First-principles data

Crystal  Space group  Method  Remark  Result
I6InNa3  R-3  PET-OMAD-S (machine-learned potential)  -  elastic tensor component C44 5.75 GPa; highest zone-center phonon frequency of the computed cell 146.1 1/cm; Poisson's ratio (Voigt–Reuss–Hill average) 0.340; longitudinal wave velocity of the polycrystalline aggregate 2.093 km s⁻¹; transverse acoustic velocity v_T in polycrystalline form 1.030 km s⁻¹; Θ_D (elastic) 103.0 K
Cd3S4SeZn2  R3m  Stillinger-Weber (force field)  -  elastic tensor component C44 31.51 GPa; Poisson's ratio (Voigt–Reuss–Hill average) 0.288; longitudinal wave velocity of the polycrystalline aggregate 5.028 km s⁻¹; transverse acoustic velocity v_T in polycrystalline form 2.744 km s⁻¹; Θ_D (elastic) 319.9 K
As5PTa6  P-62m  MACE-MPA-0 (machine-learned potential)  -  elastic tensor component C44 159.9 GPa; Poisson's ratio (Voigt–Reuss–Hill average) 0.270; longitudinal wave velocity of the polycrystalline aggregate 5.568 km s⁻¹; transverse acoustic velocity v_T in polycrystalline form 3.123 km s⁻¹; Θ_D (elastic) 402.6 K
calcium thioaluminate  I422  PET-MAD-S 1.6 (machine-learned potential)  -  elastic tensor component C44 27.16 GPa; Poisson's ratio (Voigt–Reuss–Hill average) 0.256; longitudinal wave velocity of the polycrystalline aggregate 5.643 km s⁻¹; transverse acoustic velocity v_T in polycrystalline form 3.233 km s⁻¹; Θ_D (elastic) 381.4 K
Hf3Si3N8  R-3m  MACE-MPA-0 (machine-learned potential)  -  elastic tensor component C44 78.09 GPa; Poisson's ratio (Voigt–Reuss–Hill average) 0.317; longitudinal wave velocity of the polycrystalline aggregate 6.353 km s⁻¹; transverse acoustic velocity v_T in polycrystalline form 3.287 km s⁻¹; Θ_D (elastic) 494.3 K
MgZn5Te6  P3m1  PET-OMat-S (machine-learned potential)  -  elastic tensor component C44 15.20 GPa; Poisson's ratio (Voigt–Reuss–Hill average) 0.301; longitudinal wave velocity of the polycrystalline aggregate 3.576 km s⁻¹; transverse acoustic velocity v_T in polycrystalline form 1.909 km s⁻¹; Θ_D (elastic) 203.5 K
CdHgTe5Zn3  R3m  PET-OMAD-S (machine-learned potential)  -  elastic tensor component C44 15.35 GPa; Poisson's ratio (Voigt–Reuss–Hill average) 0.325; longitudinal wave velocity of the polycrystalline aggregate 3.295 km s⁻¹; transverse acoustic velocity v_T in polycrystalline form 1.679 km s⁻¹; Θ_D (elastic) 179.2 K
Al3IrNiPt  P4mm  MACE-MPA-0 (machine-learned potential)  -  elastic tensor component C44 98.70 GPa; Poisson's ratio (Voigt–Reuss–Hill average) 0.373; longitudinal wave velocity of the polycrystalline aggregate 5.106 km s⁻¹; transverse acoustic velocity v_T in polycrystalline form 2.295 km s⁻¹; Θ_D (elastic) 324.4 K
Ag3RbSeTe  P3m1  MACE-MPA-0 (machine-learned potential)  -  elastic tensor component C44 7.69 GPa; highest zone-center phonon frequency of the computed cell 244.0 1/cm; Poisson's ratio (Voigt–Reuss–Hill average) 0.274; longitudinal wave velocity of the polycrystalline aggregate 2.076 km s⁻¹; transverse acoustic velocity v_T in polycrystalline form 1.158 km s⁻¹; Θ_D (elastic) 116.9 K
LuOPZn  R-3m  MACE-MPA-0+D3(BJ) (machine-learned potential)  -  elastic tensor component C44 48.09 GPa; Poisson's ratio (Voigt–Reuss–Hill average) 0.296; longitudinal wave velocity of the polycrystalline aggregate 5.065 km s⁻¹; transverse acoustic velocity v_T in polycrystalline form 2.724 km s⁻¹; Θ_D (elastic) 363.0 K
Ti2MoSb  P4/mmm  MACE-MPA-0 (machine-learned potential)  -  elastic tensor component C44 32.42 GPa; Poisson's ratio (Voigt–Reuss–Hill average) 0.334; longitudinal wave velocity of the polycrystalline aggregate 5.002 km s⁻¹; transverse acoustic velocity v_T in polycrystalline form 2.499 km s⁻¹; Θ_D (elastic) 324.0 K
Fe4Ga2TaV  I4/mmm  MACE-MPA-0 (machine-learned potential)  -  elastic tensor component C44 120.5 GPa; Poisson's ratio (Voigt–Reuss–Hill average) 0.302; longitudinal wave velocity of the polycrystalline aggregate 5.668 km s⁻¹; transverse acoustic velocity v_T in polycrystalline form 3.017 km s⁻¹; Θ_D (elastic) 431.3 K
BaLaSn2Zn2  P-3m1  PET-OMat-S (machine-learned potential)  -  elastic tensor component C44 26.51 GPa; Poisson's ratio (Voigt–Reuss–Hill average) 0.232; longitudinal wave velocity of the polycrystalline aggregate 3.593 km s⁻¹; transverse acoustic velocity v_T in polycrystalline form 2.122 km s⁻¹; Θ_D (elastic) 226.6 K
CaCu2Si  R-3m  PET-MAD-S 1.6 (machine-learned potential)  -  elastic tensor component C44 22.62 GPa; Poisson's ratio (Voigt–Reuss–Hill average) 0.257; longitudinal wave velocity of the polycrystalline aggregate 5.430 km s⁻¹; transverse acoustic velocity v_T in polycrystalline form 3.107 km s⁻¹; Θ_D (elastic) 393.1 K
BBr2O3RbZn2  R32  SevenNet-l3i5 (machine-learned potential)  -  elastic tensor component C44 5.56 GPa; Poisson's ratio (Voigt–Reuss–Hill average) 0.318; longitudinal wave velocity of the polycrystalline aggregate 3.567 km s⁻¹; transverse acoustic velocity v_T in polycrystalline form 1.842 km s⁻¹; Θ_D (elastic) 211.1 K
Mo3TaW  I4mm  EAM (force field)  -  elastic tensor component C44 114.9 GPa; Poisson's ratio (Voigt–Reuss–Hill average) 0.311; longitudinal wave velocity of the polycrystalline aggregate 5.567 km s⁻¹; transverse acoustic velocity v_T in polycrystalline form 2.917 km s⁻¹; Θ_D (elastic) 384.5 K
Ni3Si2Zr  P6/mmm  r2SCAN meta-GGA  doubtful  elastic tensor component C44 110.3 GPa; Poisson's ratio (Voigt–Reuss–Hill average) 0.247; longitudinal wave velocity of the polycrystalline aggregate 7.157 km s⁻¹; transverse acoustic velocity v_T in polycrystalline form 4.149 km s⁻¹; Θ_D (elastic) 584.6 K
GaO2STi4  P-6m2  MACE-MPA-0 (machine-learned potential)  doubtful: it relaxed to a cell whose proportions differ from the given one's by over 8%  elastic tensor component C44 92.42 GPa; Poisson's ratio (Voigt–Reuss–Hill average) 0.310; longitudinal wave velocity of the polycrystalline aggregate 6.703 km s⁻¹; transverse acoustic velocity v_T in polycrystalline form 3.518 km s⁻¹; Θ_D (elastic) 502.6 K
SrCu2P4  I4/mmm  PET-MAD-S 1.6 (machine-learned potential)  -  elastic tensor component C44 36.89 GPa; Poisson's ratio (Voigt–Reuss–Hill average) 0.290; longitudinal wave velocity of the polycrystalline aggregate 5.574 km s⁻¹; transverse acoustic velocity v_T in polycrystalline form 3.032 km s⁻¹; Θ_D (elastic) 381.5 K
AgAuF6  R-3  DFT (PBEsol)  -  elastic tensor component C44 10.21 GPa
I6Rb3Y  R-3  PET-MAD-S 1.6 (machine-learned potential)  -  elastic tensor component C44 4.78 GPa; Poisson's ratio (Voigt–Reuss–Hill average) 0.305; longitudinal wave velocity of the polycrystalline aggregate 2.076 km s⁻¹; transverse acoustic velocity v_T in polycrystalline form 1.100 km s⁻¹; Θ_D (elastic) 98.49 K
Mg3SeTe3Zn  R3m  PET-OMAD-S (machine-learned potential)  -  elastic tensor component C44 10.60 GPa; Poisson's ratio (Voigt–Reuss–Hill average) 0.355; longitudinal wave velocity of the polycrystalline aggregate 3.714 km s⁻¹; transverse acoustic velocity v_T in polycrystalline form 1.760 km s⁻¹; Θ_D (elastic) 189.5 K
Zr2CO  R-3m  MACE-MPA-0 (machine-learned potential)  -  elastic tensor component C44 98.41 GPa; Poisson's ratio (Voigt–Reuss–Hill average) 0.303; longitudinal wave velocity of the polycrystalline aggregate 7.226 km s⁻¹; transverse acoustic velocity v_T in polycrystalline form 3.838 km s⁻¹; Θ_D (elastic) 547.2 K
HMgPRa  P3m1  PET-MAD-S 1.6 (machine-learned potential)  -  elastic tensor component C44 21.36 GPa; Poisson's ratio (Voigt–Reuss–Hill average) 0.308; longitudinal wave velocity of the polycrystalline aggregate 3.679 km s⁻¹; transverse acoustic velocity v_T in polycrystalline form 1.936 km s⁻¹; Θ_D (elastic) 224.8 K